Computed values

BaPb2Sc4O9 in R-3m, No. 166 by DFT (LDA) -> hole effective mass mh* harmonically averaged over directions 1.587 m₀
Zr3S2TeSe3 in P1, No. 1 by SOGGA11 -> hole effective mass mh* harmonically averaged over directions 0.270 m₀
Bi3InTe6 in Cmc21, No. 36 by DFT (r2SCAN) -> hole effective mass mh* harmonically averaged over directions 0.406 m₀
ZrHf2SeS5 in Cm, No. 8 by DFT (LDA) -> hole effective mass mh* harmonically averaged over directions 0.732 m₀
AlGeTe3 in P-31m, No. 162 by r2SCAN+D3(BJ) -> hole effective mass mh* harmonically averaged over directions 0.322 m₀
Sr6AsPSb2 in Pmm2, No. 25 by hybrid DFT (HSE06) -> hole effective mass mh* harmonically averaged over directions 0.876 m₀, Sr3AsSb–Sr3PSb mixing energy (Pmmn endmembers as reference) 1.001 meV atom⁻¹
Ba3SrBi2S in Immm, No. 71 by DFT (r2SCAN) (remark: doubtful) -> hole effective mass mh* harmonically averaged over directions 0.560 m₀
Cs2As2P in Fmmm, No. 69 by vdW-DF3-opt1 -> hole effective mass mh* harmonically averaged over directions 0.541 m₀
SiTe2 in P41212 by DFT-PBEsol -> hole effective mass mh* harmonically averaged over directions 0.284 m₀
Ca4H3F5 in P-43m by DFT-PBEsol -> hole effective mass mh* harmonically averaged over directions 2.074 m₀, polycrystalline shear modulus in the Voigt-Reuss-Hill approximation 38.81 GPa, VRH Young's modulus 98.28 GPa, maximum zone-centre vibrational frequency of the computational cell 967.7 1/cm, median optical transition energy 9.516 eV, CaF2–CaH2 mixing energy (Fm-3m endmembers as reference) 5.980 meV atom⁻¹
CrFeSi in F-43m, No. 216 by MS2 (remark: doubtful: the gap is so narrow that the bands may be inverted) -> hole effective mass mh* harmonically averaged over directions 0.957 m₀
HRhS2 in Pmn21, sheet, 1 layer by TM (remark: doubtful) -> hole effective mass mh* harmonically averaged over directions 0.369 m₀
HgGaAlS3Se in P1, No. 1 by WC -> hole effective mass mh* harmonically averaged over directions 0.447 m₀
MgCd4S5 in R3m by EV93 -> hole effective mass mh* harmonically averaged over directions 0.538 m₀
Cs2CaCl2IBr in Cmcm, No. 63 by AM05 -> hole effective mass mh* harmonically averaged over directions 1.481 m₀
In2GaAl2As5 in Imm2 by r2SCAN+D4 -> hole effective mass mh* harmonically averaged over directions 0.164 m₀
SrPb2Te3 in P-3m1 by DFT (r2SCAN) -> hole effective mass mh* harmonically averaged over directions 0.267 m₀
MgLaCuP2 in P3m1, No. 156 by mBEEF -> hole effective mass mh* harmonically averaged over directions 0.464 m₀
Ba4SeTe3 in Cmmm, No. 65 by HLE17 -> hole effective mass mh* harmonically averaged over directions 0.606 m₀
InGaSTe in R3m, No. 160, isolated sheet, 2L by DFT (LDA) -> hole effective mass mh* harmonically averaged over directions 2.163 m₀
HgMg2Se2Te in P3m1 by DFT-PBEsol -> hole effective mass mh* harmonically averaged over directions 0.147 m₀
Ca2MnBr6 in C2/m, No. 12 by r2SCAN+rVV10 (remark: doubtful) -> hole effective mass mh* harmonically averaged over directions 1.824 m₀
LuCuO3 in Pnma, No. 62 by DFT (r2SCAN) (remark: doubtful) -> hole effective mass mh* harmonically averaged over directions 2.657 m₀
Hf2SnSSe5 in Cm, No. 8 by r2SCAN+D3(BJ) -> hole effective mass mh* harmonically averaged over directions 0.538 m₀